Computed values

[DFT-HSE06] Cd2Cs2SPo2 (C2/m, #12): formation enthalpy = -0.87 eV/atom